Simulation summary

- SrCaVWO6 (space group P-1): HSE06 E_f -2.74 eV atom⁻¹
- TiVO7N (space group Pcca): r²SCAN+rVV10 E_f -1.95 eV atom⁻¹
- vanadium silver arsenide VAg2As2 (space group C2/m): r²SCAN+rVV10 E_f -0.05 eV atom⁻¹
- BaGeO2 (space group Cmcm): r²SCAN E_f -2.28 eV atom⁻¹
- BaU2O6 (space group Fm-3m): r²SCAN+U E_f -3.47 eV atom⁻¹
- Fe7B2F27 (space group R-3): r²SCAN+U E_f -2.57 eV atom⁻¹
- Ga2BaGeTe5 (space group P-1): r²SCAN E_f -0.71 eV atom⁻¹
- potassium cadmium oxide K4CdO3 (space group Imm2): r²SCAN+rVV10 E_f -1.24 eV atom⁻¹
- chromium fluoride CrF4 (space group C2/c): r²SCAN+U+rVV10 E_f -2.60 eV atom⁻¹; vs measured: CrF4 (phase not stated): formation enthalpy -298 kcal/mol, or -2.58 eV/atom (298 K)
- cobalt boride CoB (space group I4_1/amd): r²SCAN E_f -0.25 eV atom⁻¹
- Ti-Sn compound TiSn2 (space group Fddd): r²SCAN E_f -0.21 eV atom⁻¹
- K-Pt-Tl compound KPtTl (space group F-43m): r²SCAN E_f -0.01 eV atom⁻¹